* sinoite (Si2N2O), manganese incorporated on the silicon sublattice (Mn_Si), spin-1 center in the +1 charge state, symmetry close to C1: DD-PBE0 on HSE06 geometries total manganese spin population 2.01 electrons, total nitrogen spin population -0.07 electrons, total oxygen spin population 0.01 electrons, total silicon spin population 0.05 electrons